{"compound": "orthorhombic Ca2TiSnO6", "space_group": "Pmm2", "method": "MACE-MPA-0 (machine-learned potential)", "compression modulus [GPa]": 102}